DFT results

Formula & Symmetry & Method & Remark & Result & measured \\
\hline
Bi2RhS4Cl & C2/m & r²SCAN+rVV10 & - & heat of formation -0.62 eV atom⁻¹ & - \\
monoclinic ordered Bi$_2$Te$_{1.25}$S$_{1.75}$ & Pm & PBE & - & ρ 6.65 g cm⁻³; energy relative to the most stable decomposition products 53 meV atom⁻¹; energy of cohesion 2.95 eV atom⁻¹ & - \\
scheelite RbRuO$_4$ & - & r2SCAN & - & net magnetic moment μ 0.00 μB/atom & - \\
monoclinic Mn$_2$VBr$_6$ & P2/m & r²SCAN+rVV10 & - & ρ 4.66 g cm⁻³; energy of cohesion 3.51 eV atom⁻¹ & - \\
cubic triiron aluminide & Pm-3n & PBE & - & ρ 6.67 g cm⁻³; energy relative to the most stable decomposition products 51 meV atom⁻¹; energy of cohesion 4.68 eV atom⁻¹; DOS at the Fermi level 0.53 per eV per atom & Fe3Al (DO3, Fm-3m): density 6.72 g/cm³ (listed for Cr-containing Fe3Al (about 5% Cr, minor Mo, Nb, Zr, B)) \\
CsAlTi2O6 & I41/a & r²SCAN+rVV10 & - & heat of formation -3.14 eV atom⁻¹ & - \\
ReO3-type molybdenum trioxide & Pm-3m & r2SCAN & - & ρ 4.39 g cm⁻³; energy relative to the most stable decomposition products 116 meV atom⁻¹; energy of cohesion 5.49 eV atom⁻¹ & MoO3 (Pnma): density 4.7 g/cm³ (given as relative density); MoO3 (rhombic, Pnma): cohesive energy 5.5367 eV per atom (0 K) \\
Ti2Re4Fe7 & R-3m & LDA & the magnetic order is undecided & net magnetic moment μ 0.28 μB/atom & - \\
orthorhombic SrCaPb & Pnma & r2SCAN & - & ρ 5.19 g cm⁻³; energy relative to the most stable decomposition products -33 meV atom⁻¹; energy of cohesion 2.99 eV atom⁻¹ & - \\
rhombohedral Sr$_3$Mn$_2$As$_2$F$_4$ & R-3m & r2SCAN & - & heat of formation -2.71 eV atom⁻¹ & - \\
TaTc3C & Pm-3m & r2SCAN & - & heat of formation -0.15 eV atom⁻¹ & - \\
trigonal Al$_4$V$_2$O$_{11}$ & P321 & r²SCAN+U & - & net magnetic moment μ 0.00 μB/atom & - \\